Zr4HF3 in I-42m, no. 121 by r2SCAN -> mass per unit volume 5.699 g/cm3, mean NN distance 2.044 angstrom, cell parameter a 4.982 angstrom, length of lattice vector c 9.929 angstrom, average distance between H and its 4 nearest neighbours 1.949 angstrom, average distance between F and its 4 nearest neighbours 2.234 angstrom